Computed values

DFT-r2SCAN run on ordered Hf0.25Ti0.75O2 [Cm] finished: calculated Eg^dir = 3.004 eV